First-principles data

* Sc2AsS (space group R-3m): MACE-MPA-0 (machine-learned potential) ΔEf -1.64 eV per atom
* tetragonal SnCdZn2Pd4 (space group P4/mmm, no. 123): GAM ΔEf -0.56 eV per atom
* tetragonal CoNiS2 (space group P-4m2, no. 115): RPA@PBEsol (remark: not the ground state; doubtful: it includes the strain energy of another functional's geometry) ΔEf -0.32 eV per atom
* ScInS2 (space group R-3m): rSCAN (remark: doubtful: it includes the strain energy of another functional's geometry) ΔEf -1.53 eV per atom
* tetragonal K2Cs2OI2 (space group I4/mmm, no. 139): DFT-r2SCAN ΔEf -1.61 eV per atom
* Mg2Sc2Au4B (space group I4/mmm): DFT-r2SCAN ΔEf -0.39 eV per atom
* tetragonal Hg2CdMgS4 (space group I-42m, no. 121): WC (remark: doubtful: it includes the strain energy of another functional's geometry) ΔEf -0.60 eV per atom
* In3GaTeSe2S (space group Cm): SevenNet-0+D3(BJ) (machine-learned potential) ΔEf -0.45 eV per atom
* rhombohedral Sr2NaO6I (space group R-3, no. 148): SevenNet-l3i5+D3(BJ) (machine-learned potential) ΔEf -1.97 eV per atom
* rhombohedral CdMgS2 (space group R3m, no. 160): LAK ΔEf -1.31 eV per atom
* rhombohedral NaSbTe2 (space group R-3m, no. 166): DFT-r2SCAN ΔEf -0.54 eV per atom
* tetragonal ZnCuAgGeS4 (space group I-4, no. 82): DFT-PBEsol ΔEf -0.43 eV per atom
* Cs2SrCdBr6 (space group Fm-3m): DFT-r2SCAN ΔEf -1.99 eV per atom
* tetragonal AlNaSe2 (space group I-42d, no. 122): PET-OMAD-S (machine-learned potential) ΔEf -1.00 eV per atom
* orthorhombic AgNCO (space group Cmcm, no. 63): SCAN+rVV10 (remark: doubtful: it relaxed to a cell whose proportions differ from the given one's by over 8%) ΔEf 0.36 eV per atom
* triclinic AlRbBr3Cl3 (space group P1, no. 1): DFT (LDA) (remark: doubtful: it includes the strain energy of another functional's geometry) ΔEf -1.40 eV per atom
* Au7Zn (space group Fm-3m): MS0 ΔEf -0.08 eV per atom
* cubic PdRuAl2 (space group Fm-3m, no. 225): r²SCAN-L ΔEf -0.78 eV per atom
* hexagonal NiZrAs (space group P6_3/mmc, no. 194): DFT-HSE06 ΔEf -1.04 eV per atom
* trigonal In2Zn2SrBa (space group P-3m1, no. 164): r²SCAN+SOC ΔEf -0.43 eV per atom
* orthorhombic silver hexathiohypodiphosphate (space group Imm2, no. 44): DFT-PBEsol ΔEf -0.15 eV per atom
* cubic InAgLaSr (space group F-43m, no. 216): PET-OMAD-S (machine-learned potential) ΔEf -0.37 eV per atom
* tetragonal Hf2Sc2O5Se2 (space group I4/mmm, no. 139): MACE-MPA-0 (machine-learned potential) ΔEf -2.98 eV per atom
* hexagonal InZr4N2S (space group P-6m2, no. 187): r²SCAN+D3(BJ)-ATM ΔEf -1.59 eV per atom